- Ti₂Ir₂Rh₃Pt [Fmmm]: BLYP (remark: doubtful: it includes the strain energy of another functional's geometry) excess enthalpy over a mechanical mixture of P4/mmm TiIrPt₂ and P4/mmm TiIrRh₂ -13.90 meV/atom